[PET-OMAD-S (machine-learned potential)] SnSSe, freestanding sheet (remark: without LO-TO splitting): highest optical phonon frequency at Γ = 336 cm⁻¹
[MEAM (force field)] MnFe3 (Pm-3m) (remark: without LO-TO splitting): highest optical phonon frequency at Γ = 218 cm⁻¹
[EAM (force field)] Al2Cu (P-3m1), under biaxial strain of -1% in the (0001) plane (remark: without LO-TO splitting): highest optical phonon frequency at Γ = 327 cm⁻¹
[PET-MAD-S 1.6 (machine-learned potential)] Nb4CS3 (P3m1) (remark: without LO-TO splitting): highest optical phonon frequency at Γ = 609 cm⁻¹